DFT results

pristine (-111) facet of m-HfO2, Si atom (in SiH3; bonded to 3 H, and to O of the surface) of reacted SiH3Cl (split into SiH3 (on O) and Cl (on Hf)), coverage 0.76 per nm² by HSE06 ΔSCF on r2SCAN+rVV10 geometries (remark: its lab check passed, but had no case like this; other products may be lower) → binding energy Eb of the silicon 2p3/2 level with respect to the vacuum level of the surface without adsorbates (calibrated to one measured line) 106.63 eV
GaAs in F-43m, Be on Ga's site at the Ga core of the Lomer edge dislocation, Burgers vector 1/2⟨110⟩, line along ⟨110⟩, glide plane (001), core structure: 5/7 ring, one defect per 16.0 Å of line by r²SCAN (remark: not checked against measurements; includes the potential of a charged line, which depends on the cell; the crystal between the cell's cores is strongly sheared) → (+1/-1) transition level above the bulk valence band maximum for the defect at the dislocation core 0.30 eV
oxygen vacancy near the a-Al2O3/a-SiO2 interface, 0.5 Å into the amorphous SiO2 from interface 1, total charge +2, reaction: H in the O vacancy + H on a nearby anion → the vacancy + H2 by HSE06 (remark: one path at one site in one model; an end point may not be fully relaxed; the products have a lower arrangement; not checked against measurements) → activation energy of the reverse reaction 0.27 eV, total-energy change from initial to final state 1.23 eV
OH-terminated m-ZrO2(-111) (4.5 bridging OH nm⁻²), C atom (bonded to 3 H and O; one of 3 alike) of intact adsorbed Si(nPr)(OMe)3, coverage 0.75 per nm² by r2SCAN+rVV10 (remark: a bond of the surface opens) → C–H bond length 1.09 angstrom, C–O bond length 1.43 angstrom, Δz above the uppermost heavy atom of the adsorbate-free surface 1.7 angstrom
orthorhombic scandium monosilicide in Cmcm, No. 63, Si lattice sites left vacant at random, 6.2 per 100 lattice sites, or 12% of the Si sites, begun with parallel moments, atoms at rest, averaged over directions by PBEsol + Kubo-Greenwood (remark: from only two cells; relaxed without spin) → single-spin-channel residual resistivity ρ0 (spin parallel to the initial magnetisation) 240 μΩ·cm, spin-resolved residual resistivity for spin opposite to the starting magnetization 240 μΩ·cm
Si vacancy on Si/Ti-terminated C54 TiSi2(100), ideal cut, with a the shortest axis and c the longest by PBEsol (remark: not checked against measurements; its lowest form is Si vacancy plus Si on Ti's site plus Ti on Si's site; may depend on the cell's size; may not be converged with the cell's size; this ideal face wouldn't be stable in equilibrium) → effective formation energy with chemical potentials set by the stoichiometric bulk crystal at 300 °C -0.28 eV
an N vacancy near the interface of SiO2 on Si3N4 (model 2), 2.2 Å into the amorphous Si3N4 from interface 2, at a site bonded to 3 Si by HISS (remark: one site in one model; the defect moves or rebonds away from this site; the same calculation in HSE06 missed its lab check) → Hubbard U of the defect level, U_eff, with q = -2 as the middle charge state -0.35 eV
one Mg adatom at the triangular-microfaceted B step of the Au(111) surface by transition-state theory on r2SCAN+rVV10 (remark: this method missed its lab check on barriers) → k_edge per path for hopping along the step foot (T = 25 °C) 1.3e+09 s⁻¹, k_edge per path for hopping along the step foot (T = 100 °C) 6e+09 s⁻¹, k_edge per path for hopping along the step foot (T = 250 °C) 3.4e+10 s⁻¹, k_edge per path for hopping along the step foot (T = 400 °C) 8.9e+10 s⁻¹
a single W adatom on Cu(111) with W in a quarter of its top layer by PBEsol (remark: the adatom is metastable, as it's lower once it enters or rearranges the surface; the adatom is partly embedded, or the surface buckles under it; the added element's arrangement is assumed) → adatom–surface-atom exchange energy -2.153 eV
HN(CH3)2 on η2-CuAl(001) with mixed Al/Cu termination (cell axes ordered b < c < a) by detailed balance with unit sticking on r2SCAN+rVV10//rev-vdW-DF2 (remark: the same calculation in rev-vdW-DF2 missed its lab check on binding energies) → log10 of the thermal desorption rate constant k_des in s⁻¹ at 200 °C 1.8, log10 of the thermal desorption rate constant k_des in s⁻¹ at 300 °C 4.4, log10 of the thermal desorption rate constant k_des in s⁻¹ at 400 °C 6.2
SiH2CH3(ads) on NbSi2(10-12) with Si termination and a precoverage of 13.7 Si/nm², 1.53 nm² cell by r2SCAN+rVV10//rev-vdW-DF2 (remark: the same calculation in rev-vdW-DF2 missed its lab check on clean surfaces; the layer has a lower arrangement that the search missed) → energy of formation from CH4(g), SiH4(g) and H2(g) -0.60 eV, adsorption energy difference from the bare surface (positive if weaker) 0.29 eV
a single Fe adatom at an A step (with a square microfacet) of Os(0001) by r2SCAN+rVV10 (remark: this method missed its lab check on barriers) → hopping activation energy on the upper side of the step, on the terrace 0.287 eV, hop barrier for an adatom attached at the step's foot, moving along the step 0.828 eV, Ea for step descent by hopping (initial state at the upper step edge) 0.574 eV, saddle-point energy for hopping down the step relative to the terrace-diffusion saddle point 0.353 eV